Formula & Space group & Theory & Volume [Å3/atom] \\
\hline
Ca₄Se₃ & R3̄m & rev-vdW-DF2 & 28.4 \\